Calculated properties

[r2SCAN+rVV10] Na2LaAcS4 [P2/m]: energy offset between the first and second valence bands = 0.01 eV
[DFT-r2SCAN] olivine-type Mg2SiSe4: energy offset between the first and second valence bands = 0.06 eV
[r2SCAN+rVV10] NaLiPbCl4 [Imma]: energy offset between the first and second valence bands = 0.10 eV
[DFT-r2SCAN] tetragonal ZrSrO2S [P4mm, no. 99]: energy offset between the first and second valence bands = 0.00 eV
[r2SCAN+rVV10] Tl2GeBr4 [C2/m]: energy offset between the first and second valence bands = 1.02 eV
[r2SCAN+rVV10] orthorhombic Sn4OS3 [Pmn21, no. 31]: energy offset between the first and second valence bands = 0.00 eV
[DFT-r2SCAN] tetragonal WLi6N4 [P42/nmc, no. 137]: energy offset between the first and second valence bands = 0.23 eV
[DFT-r2SCAN] orthorhombic Nb2Bi2BaO9 [Cmc21, no. 36]: energy offset between the first and second valence bands = 0.00 eV
[r2SCAN+rVV10] C14H19N3 [P21]: energy offset between the first and second valence bands = 0.07 eV
[r2SCAN+rVV10] monoclinic C18H10Cl2N2O4 [P21/c, no. 14]: energy offset between the first and second valence bands = 0.00 eV
[DFT-r2SCAN] monoclinic ZnCaP2O7 [P21/c, no. 14]: energy offset between the first and second valence bands = 0.00 eV
[DFT-r2SCAN] tetragonal ZnLaSbO [P4/nmm, no. 129]: energy offset between the first and second valence bands = 0.00 eV
[r2SCAN+rVV10] triclinic C17H12BrClN2O [P-1, no. 2]: energy offset between the first and second valence bands = 0.00 eV
[r2SCAN+rVV10] C12H8FeN2 [P21/m]: energy offset between the first and second valence bands = 0.00 eV
[r2SCAN+rVV10] Ba2LaInTe4 [P2/m]: energy offset between the first and second valence bands = 1.19 eV
[DFT-r2SCAN] KSm(SO4)2·H2O [P21/c]: energy offset between the first and second valence bands = 0.00 eV